{"formula": "TiTaMo", "sg": "C2/m", "xc": "DFT (r2SCAN)", "ΔHf [eV atom⁻¹]": -0.13}
{"formula": "LaSc₇Cr₈Te₈O₄₈", "sg": "P-1", "xc": "hybrid DFT (HSE06)", "ΔHf [eV atom⁻¹]": -2.15}
{"formula": "BaPtSi3", "sg": "I4mm", "xc": "DFT (r2SCAN)", "ΔHf [eV atom⁻¹]": -0.64}
{"formula": "CePdGa₆", "sg": "P4/mmm", "xc": "DFT (r2SCAN)", "ΔHf [eV atom⁻¹]": -0.55}
{"formula": "Na₃Sr₂TaO₆", "sg": "C2/m", "xc": "DFT (r2SCAN)", "ΔHf [eV atom⁻¹]": -2.65}
{"formula": "KMg₃Ga₈", "sg": "P3m1", "case": "no spin", "xc": "DFT (r2SCAN)", "ΔHf [eV atom⁻¹]": -0.06}
{"formula": "Na₂Mg(SO₃)₂·2H₂O", "sg": "P-1", "xc": "r2SCAN+rVV10", "ΔHf [eV atom⁻¹]": -1.66}
{"formula": "CdIn2Se4", "sg": "I-42m", "xc": "r2SCAN+rVV10", "ΔHf [eV atom⁻¹]": -0.71}
{"formula": "CsGaH₃", "sg": "C2/m", "xc": "DFT (r2SCAN)", "ΔHf [eV atom⁻¹]": -0.29}
{"formula": "Ru₂VGa", "sg": "Fm-3m", "xc": "DFT (PBEsol)", "ΔHf [eV atom⁻¹]": -0.46}
{"formula": "ScPd₂Sb", "sg": "Fm-3m", "xc": "DFT (r2SCAN)", "ΔHf [eV atom⁻¹]": -0.85}
{"formula": "(C6H13N2)(H2AsO4)·H2O", "sg": "P-1", "xc": "r2SCAN+rVV10", "ΔHf [eV atom⁻¹]": -0.48}